- TaTl5O5 in Cmc2_1: r2SCAN0 band-gap energy (hybrid DFT, r2SCAN0) 2.85 eV